Calculated properties

hafnium titanium nitride HfTi4N4 (I4/m), (001) slab
functional: r²SCAN+rVV10
surface energy: 1.9 J/m2

MgBe2Te3 (Cmc21), (110) surface
functional: DFT (r2SCAN)
surface energy: 0.3 J/m2

Bi16TiO19(SO3)7 (P1), (001) slab
functional: DFT (r2SCAN)
remark: may be polar
surface energy: 0.5 J/m2

copper tantalum sulfide CuTaS3 (Pnma), (103) slab
functional: r²SCAN+rVV10
surface energy: 0.4 J/m2

m-LaNbO4, (24-1) slab
functional: DFT (r2SCAN)
surface energy: 1.0 J/m2

rubidium mercury fluoride Rb2HgF4 (I4/mmm), (101) slab
functional: DFT (r2SCAN)
surface energy: 0.3 J/m2

nickel oxide Ni6O7 (P-1), (22-1) slab
functional: DFT (r2SCAN)
surface energy: 1.1 J/m2

KNaGdTaO5 (P4/nmm), (111) surface
functional: DFT (r2SCAN)
surface energy: 0.7 J/m2

Pd2HfGa (P63/mmc), (10-11) surface
functional: DFT (r2SCAN)
surface energy: 1.9 J/m2

zirconium copper silicide Zr3Cu4Si4 (Immm), (121) slab
functional: DFT (r2SCAN)
surface energy: 1.6 J/m2

Nb3SnH (Ama2), (100) surface
functional: DFT (r2SCAN)
surface energy: 1.9 J/m2

RbBiSiS4 (P2_1/c), (10-3) slab
functional: DFT (r2SCAN)
remark: perhaps lowered by a distortion
surface energy: 0.2 J/m2

Ba2MgAsP (C2/m), (101) slab
functional: DFT (r2SCAN)
surface energy: 0.6 J/m2

Zr3Zn3O (Fd-3m), (331) surface
functional: r²SCAN+rVV10
surface energy: 2.0 J/m2

gadolinium aluminum silicide GdAlSi (I4_1md), (112) slab
functional: DFT (r2SCAN)
surface energy: 1.1 J/m2

BiTeSe4 (P2/m), (011) surface
functional: r²SCAN+D3
surface energy: 0.2 J/m2